First-principles data

## removal of one chlorine atom from an isolated ZrCl2(OH)2 molecule to leave ZrCl(OH)2
CCSD(T)//ωB97X-D3(BJ) results
remark: not checked against measurements
bond dissociation energy at 0 K: 5.04 eV

## amorphous WO3 with 4.1 OH/nm² (model of the native oxide on W), reaction Ru(EtCp)2 → Ru(EtCp)* + EtCp* (Ru(EtCp)2 = bis(ethylcyclopentadienyl)ruthenium), 1.46 nm² cell, gas at 10 Pa
transition-state theory on r2SCAN+rVV10 results
remark: this method missed its lab check on sticking probabilities; a higher saddle may lie on the way; one patch of a glass that a learned potential made; the product can fall back, so it assumes a further step that takes 1 s; the saddle covers only part of the step; with estimated vibrations
common logarithm of the net per-site reaction rate in s⁻¹ at 150 °C, competition from other reactions ignored: -23.6
common logarithm of the net per-site reaction rate in s⁻¹ at 250 °C, competition from other reactions ignored: -21.8
common logarithm of the net per-site reaction rate in s⁻¹ at 350 °C, competition from other reactions ignored: -20.6
common logarithm of the net per-site reaction rate in s⁻¹ at 450 °C, competition from other reactions ignored: -19.7

## CoCp(CO)2 adsorbed on bare Mo(110), coverage 0.89 per nm², intact
r2SCAN+rVV10 results
Q_Bader(adsorbate), net: -2.21 e
adsorbate-induced work-function shift, Δφ: -0.72 eV

## dissociation of SiIOCH(CH2N(CH3)2)(CH3)* into dmap* and SiI* on the Ni-terminated δ-Ni2Si(100) surface (axes b < a < c), dmap: 1-dimethylamino-2-propoxide
RPBE//rev-vdW-DF2 results
remark: not checked against measurements; a bond is so stretched that an adsorbate may be little more than its pieces
energy change of the surface reaction, each species adsorbed on its own: 0.47 eV

## a-InGaZnO4 at a low density of 5.24 g/cm³, O atom (bonded to 1 Ga and 2 Zn; 2.84 Å from the defect) at an O vacancy holding one H (charge -1; as H on metal; the missing O was bonded to 2 Ga and 1 Zn; nearest metals Ga at 2.0 Å, Ga at 2.2 Å, In at 2.6 Å, Zn at 2.6 Å and Ga at 3.3 Å)
r2SCAN results
remark: such values missed their lab check; a learned potential made the glass; it may ionize in a larger cell; metals trap two of the electrons, and in HSE06 such forms are almost never as stable as charge +1
C_Q(¹⁷O): 4.91 MHz
quadrupolar asymmetry parameter η_Q: 0.45

## monoclinic HfZrO4 (space group P2_1, #4), W dopant on a Hf site (W_Hf), an ordered alloy
DD-RSH-CAM results
d_NN(W–O) at q = +2: 1.80 angstrom
off-center displacement of W (charge state +2): 0.03 angstrom
d_NN(W–O) at q = +1: 1.92 angstrom
off-center displacement of W (charge state +1): 0.03 angstrom
d_NN(W–O) at q = 0: 2.02 angstrom
off-center displacement of W (charge state 0): 0.05 angstrom

## an adatom of F on free-standing monolayer 1T-ZrS2
r2SCAN+rVV10 results
remark: a shallow level, mostly set by the cell's size; depends on the cell's size; one charge is never the lowest in HSE06 (negative U); such values missed their lab check
(−/0) CTL above the VBM: 0.20 eV
(−/0) CTL below the CBM: 1.33 eV
ε(0/-1) − E_vac: -6.60 eV

## tetragonal TiAl3 (space group I4/mmm, #139), Sn dopant on an Al site (Sn_Al), the lowest of the inequivalent sites
r2SCAN results
Bader charge on Sn: -1.54 e
local magnetic moment on Sn: 0.0 μ_B
defect relaxation volume: 6.5 Å^3
minimum Sn-Al distance: 2.78 angstrom
minimum Sn-Ti distance: 2.88 angstrom

## the gas-phase dissociative electron attachment e⁻ + Hf(NCO)2 → Hf(NCO) + NCO⁻
CCSD(T)//ωB97X-D3(BJ) results
remark: not checked against measurements
thermodynamic energy threshold E_thr at 0 K: 1.82 eV

## zinc-blende SiC, Si-site vacancy next to H at an interstitial site (V_Si–H_i), 3C polytype, charge 0, spin 3/2, about C3v symmetry
HSE06 results
remark: such values missed their lab check; a state with opposed spins is lower; not HSE06's ground state; not corrected for spin contamination
electron spin dipole-dipole part of the fine-structure parameter D: 1335 MHz
spin-spin ZFS parameter abs(E_SS): 0.00 MHz

## hydrogenated amorphous silicon carbide (SiC:H) with 42% H (modelled as Si40C44H60), reaction Si-Si + HCl → Si-Cl + H-Si of one molecule with one Si-Si bond, at one 2.49 Å bond picked for a low product, with the attacked Si bonded to 1 H, 2 C and 1 Si, and the leaving Si to 3 C and 1 Si at angles of 98°, 107° and 135° to the bond
r2SCAN on r2SCAN+rVV10 geometries results
remark: the same calculation in r2SCAN+rVV10 missed its lab check on reaction energies; the glass is a bond-switching model
ΔE_rxn (vs. free molecule + empty glass, negative = favourable): -0.68 eV

## gas-phase dissociation MoCl5(SMe2) → MoCl5 + Me2S
r2SCAN-D4//ωB97X-D3(BJ) results
remark: not checked against measurements
bond dissociation energy at 0 K: 0.86 eV

## Ru-site Ti at the [1-10] symmetric tilt Σ3 (111) grain boundary in CsCl-type RuAl, one solute atom per 0.62 nm²
PBEsol results
remark: not checked against measurements; the fracture surfaces are metastable
Rice-Wang change in work of separation per solute atom, solute at its most stable site on either fracture surface (negative if embrittling): -2.17 eV

## splitting of chemisorbed SiFI into adsorbed SiI and a fluorine adatom on Si-terminated CoSi2(111)
RPBE//rev-vdW-DF2 results
remark: not checked against measurements
energy change of the surface reaction, each species adsorbed on its own: -0.04 eV

## gaseous SnHEt2, name: diethylhydridotin
CCSD(T)//ωB97X-D3(BJ) results
remark: not checked against measurements
vertical ionization potential: 7.32 eV
adiabatic ionisation potential (AIP): 6.55 eV
vertical electron affinity EA_v: 1.09 eV
electron affinity (adiabatic): 1.71 eV
vertical photodetachment energy of the anion: 2.09 eV

## clean (100) surface of TiN, reaction RuO4 → RuO3* + O* at a full inhibitor layer of ethanethiol (bound by EtSH → C2H5S* + ½ H2; 5.0 per nm²), less one molecule per cell,, 1.78 nm² cell, gas at 10 Pa
transition-state theory on rev-vdW-DF2//r2SCAN+rVV10 results
remark: not checked against measurements; its electronic state is in doubt; other bonds change too; the inhibitors move aside, over an unknown barrier; the product can fall back, so it assumes a further step that takes 1 s; with estimated vibrations
common logarithm of the net per-site reaction rate in s⁻¹ at 150 °C, competition from other reactions ignored: -11.7
common logarithm of the net per-site reaction rate in s⁻¹ at 250 °C, competition from other reactions ignored: -9.3
common logarithm of the net per-site reaction rate in s⁻¹ at 350 °C, competition from other reactions ignored: -7.6

## gaseous ZrEt, name: ethylzirconium
ωB97M-V without VV10//ωB97X-D3(BJ) results
remark: not checked against measurements; a ground state's spin is unsure
isotropic static electronic polarizability: 20.9 Å^3

## an isolated pair of neutral Zr and Te atoms, lowest electronic state found, classical scattering by the repulsive part of the potential, by centre-of-mass energy
scalar-relativistic LDA results
remark: not checked against measurements
momentum transfer cross-section σ_mt at a collision energy of 100 eV: 5.53 Å²
momentum transfer cross-section σ_mt at a collision energy of 300 eV: 3.44 Å²
momentum transfer cross-section σ_mt at a collision energy of 1000 eV: 1.88 Å²
momentum transfer cross-section σ_mt at a collision energy of 3000 eV: 1.01 Å²

## amorphous SiO2 with a surface OH density of 4.1 nm⁻², band of the bend of OH bonded to Si (mixed with the Si-O stretch of OH bonded to Si; motion of the slab's own bonds; the 4th highest in wavenumber of 4 such; one mode per cell) at the reacting site before the step O-H* + SiMe2(NMe2)2 → O-SiMe(NMe2)2* + CH4, 1.5 nm² cell
PBEsol results
remark: not checked against measurements; one small patch, and a learned potential made the glass; less sure, as it couples to atoms that were held
out-of-plane IR intensity per cell: 14 km/mol

## (0001) slab of Al0.67Sc0.33N in the wurtzite structure between the SrO faces of shorted SrMoO3(001) electrodes, 8 cation planes thick, ordered alloy with zigzag chains of the rarer cation, cubic perovskite SrMoO3 strained to fit the film, abrupt single-domain model
PBEsol on r2SCAN+rVV10 geometries results
remark: the same calculation in HSE06 missed its lab check; an electrode reconstructed; sensitive to spin; carriers spilled into the film in r2SCAN+rVV10, so barriers and fields reflect a pinned band edge, not the interface
n-type Schottky barrier with polarisation pointing away from the interface: 1.53 eV
electron barrier height for polarization directed toward the interface: -0.84 eV
Φ_p (P pointing away from the interface): 0.25 eV
E_F − E_V at the interface that the polarisation points towards: 2.62 eV

## gas-phase dissociative electron attachment e⁻ + SnMeCl → SnMe + Cl⁻
B2GP-PLYP-D3(BJ)//ωB97X-D3(BJ) results
remark: not checked against measurements
thermodynamic energy threshold E_thr at 0 K: 0.46 eV

## B adsorbed on free-standing single-layer 2H-MoS2
HSE06 results
remark: such values missed their lab check
(+/2+) CTL above the VBM: -0.25 eV
(+/2+) CTL below the CBM: 2.47 eV
ε(+2/+1) − E_vac: -6.63 eV

## pair of (001) TiN electrodes separated by amorphous HfO2 and amorphous SiO2 (stack enriched in O by 1.7 atoms/nm²), added Ti atom (bonded to 5 O at 1.92 to 2.14 Å and 1 N at 2.00 Å; 2.1 Å into the amorphous HfO2 from the electrode's outer plane) at Ti on Hf's site (2.1 Å into the amorphous HfO2 from the electrode's outer plane) in a stack
r2SCAN results
remark: one small model of the interface; includes a wider rearrangement of the stack
ground-state atoms-in-molecules (AIM) charge on Ti: 2.14 e
core-hole-induced increase in on-site electron occupation for bands within about 1 eV of E_F: 1.39

## In-Ga-Zn oxide (amorphous, 2:1:1 metal atomic ratio), In atom (bonded to 6 O at 2.09 to 2.26 Å), defect-free, quenched sample 3
r2SCAN with semicore states results
remark: such values missed their lab check, which had only other elements; a learned potential made the glass
¹¹⁵In nuclear quadrupole coupling constant (C_Q): 156 MHz

## Si(100)-(2×1), with one H on each dimer atom, N atom (in C3CoNO4; bonded to O and Co, and to Si of the surface) of reacted Co(CO)3(NO) (inserted into a surface Si-Si bond), coverage 0.85 per nm²
r2SCAN ΔSCF on r2SCAN+rVV10 geometries results
remark: not checked against measurements; other products may be lower
initial-state part of the N 1s shift (relative to N bonded to O and Co in gaseous Co(CO)3(NO)): -3.03 eV

## amorphous HfO2 with 6.7 OH per nm², (cyclopentadienyl)tris(dimethylamido)hafnium adsorbed on a full inhibitor layer of 2,2,6,6-tetramethyl-3,5-heptanedione (enol) (bound by Hthd + OH* → C11H19O2* + H2O; 1.7 per nm²), less one molecule per cell,, 1.19 nm² cell, gas at 10 Pa
transition-state theory on rev-vdW-DF2//r2SCAN+rVV10 results
remark: not checked against measurements; one patch of a glass that a learned potential made; with estimated vibrations
log10 θ_eq of the intact molecule at 250 °C, neglecting reactions: -7.3

## Ru(C2H5)* → Ru(CH3CH)* + H* on Ru(0001)
r2SCAN+rVV10//rev-vdW-DF2 results
remark: the same calculation in rev-vdW-DF2 missed its lab check
activation barrier relative to the adsorbed reactant: 0.40 eV

## cyclo[CH2CH2CHCHCH] adsorbed on Mo/N-terminated β-Mo2N(001)
RPBE//rev-vdW-DF2 results
remark: the same calculation in rev-vdW-DF2 missed its lab check
formation energy with CH4(g) and H2(g) as reference states: 5.32 eV

## single Fe atom on freestanding h-BN monolayer with a 21.8° tilt grain boundary of pentagon-heptagon (5-7) pairs containing N-N bonds, where it lands from below
r2SCAN+rVV10 results
Bader charge of Fe: 0.24 e
Hirshfeld spin population of Fe, N↑ − N↓: 3.92 μ_B
total spin moment of the cell: 4 μ_B
minimum Fe–N distance: 2.24 angstrom
minimum Fe–B distance: 2.30 angstrom

## the gas-phase reaction Al(CH3CH(CH3)O)(CH3)2 + Si(OH)(NH2)3 → Al(OSi(NH2)3)(CH3)2 + CH3CH(CH3)OH, second reactant: a molecular model of a silanol on nitride; surface modeled: silicon nitride
ωB97X-D3(BJ) results
reacting Al-O bond length in reactant 1: 1.70 angstrom
Mayer bond order (MBO) of the reactive Al–O bond in the first reactant: 1.14
net charge on the Al atom in reactant 1 by Hirshfeld partitioning: 0.61 e
length of the reacting H–O bond in the second reactant: 0.96 angstrom
Mayer bond index for the H-O bond that reacts in the second reactant: 0.94

## CH3CH2I/W(110) adsorption system
rev-vdW-DF2 results
remark: this method missed its lab check
adsorption energy E_ads (negative = bound): -1.35 eV
formation energy relative to CH4(g), HI(g) and H2(g): -0.12 eV

## In-Ga-Zn oxide (amorphous, 1:1:2 metal atomic ratio), Zn atom (bonded to 4 O at 1.94 to 2.09 Å), defect-free, quenched sample 2
r2SCAN with semicore states results
remark: such values missed their lab check; a learned potential made the glass
C_Q(⁶⁷Zn): 31.9 MHz